At the RPBE on r2SCAN geometries level, vacancy-mediated migration of gallium in Mo₃Al (space group Pm3̄n) (starting from Ga_Mo + V_Mo, lowest-energy pair with Ga moved to the Al site) (remark: not checked against measurements; the host rearranges differently round the pair and the lone vacancy) shows a solute-vacancy binding energy (positive if they attract) of 1.01 eV.
At the PBEsol on r2SCAN geometries level, vacancy-mediated migration of nickel in niobium trialuminide (space group I4/mmm) (on the Al sublattice, in a pair with one Al vacancy) (remark: not checked against measurements) shows a solute-vacancy binding energy (positive if they attract) of -0.21 eV.
At the r2SCAN level, vacancy-mediated migration of molybdenum in ruthenium monosilicide (space group Pm3̄m) (on the Ru sublattice, in a pair with one Ru vacancy) (remark: not checked against measurements; may not be converged with the cell's size) shows a solute-vacancy binding energy (positive if they attract) of -0.16 eV.
According to RPBE on r2SCAN geometries, Sn migration by the vacancy mechanism in WC (space group P-6m2) (on W's site, paired with a vacancy of W) (remark: not checked against measurements) has a solute-vacancy binding energy (positive if they attract) of 0.82 eV.
At the PBEsol on r2SCAN geometries level, vacancy-mediated migration of magnesium in Ti₂AlN (space group P6₃/mmc) (on the Al sublattice, in a pair with one Al vacancy) (remark: not checked against measurements) shows a solute-vacancy binding energy (positive if they attract) of -0.04 eV.
According to optB86b-vdW on r2SCAN geometries, Cd migration by the vacancy mechanism in CoSi2 (space group Fm-3m) (on Si's site, paired with a vacancy of Si) (remark: not checked against measurements; a structure wasn't relaxed in its final electronic state; the host rearranges differently round the pair and the lone vacancy) has a solute-vacancy binding energy (positive if they attract) of 0.79 eV.
According to PBEsol on r2SCAN geometries, vacancy-mediated migration of tantalum in diniobium nitride (space group P3̄1m) (on the Nb sublattice, in a pair with one Nb vacancy) (remark: not checked against measurements) has a solute-vacancy binding energy (positive if they attract) of 0.03 eV.
At the r2SCAN level, vacancy-mediated migration of silicon in molybdenum phosphide (space group P6̄m2) (on the Mo sublattice, in a pair with one Mo vacancy) (remark: not checked against measurements; a structure wasn't relaxed in its final electronic state) shows a solute-vacancy binding energy (positive if they attract) of 0.70 eV.
According to RPBE on r2SCAN geometries, Sb migration by the vacancy mechanism in Ru2Al3 (space group I4/mmm) (on Al's site, paired with a vacancy of Al) (remark: not checked against measurements) has a solute-vacancy binding energy (positive if they attract) of 0.67 eV.
At the RPBE on r2SCAN geometries level, vacancy-mediated migration of lanthanum in OsAl (space group Pm3̄m) (starting from La_Os + V_Os, lowest-energy pair with La moved to the Al site) (remark: not checked against measurements; the host rearranges differently round the pair and the lone vacancy) shows a solute-vacancy binding energy (positive if they attract) of 0.43 eV.
According to RPBE on r2SCAN geometries, vacancy-mediated migration of osmium in ruthenium aluminide (space group Pm3̄m) (on the Ru sublattice, in a pair with one Ru vacancy) (remark: not checked against measurements) has a solute-vacancy binding energy (positive if they attract) of 0.00 eV.
According to PBEsol on r2SCAN geometries, vacancy-mediated migration of calcium in niobium disilicide (space group P6₂22) (on the Si sublattice, in a pair with one Si vacancy) (remark: not checked against measurements) has a solute-vacancy binding energy (positive if they attract) of 1.46 eV.
At the r2SCAN level, vacancy-mediated migration of osmium in RuTi (space group Pm3̄m) (on the Ti sublattice, in a pair with one Ti vacancy) (remark: not checked against measurements; may not be converged with the cell's size) shows a solute-vacancy binding energy (positive if they attract) of 0.32 eV.
According to RPBE on r2SCAN geometries, vacancy-mediated migration of scandium in tungsten disilicide (space group I4/mmm) (on the W sublattice, in a pair with one W vacancy) (remark: not checked against measurements; may not be converged with the cell's size) has a solute-vacancy binding energy (positive if they attract) of 0.12 eV.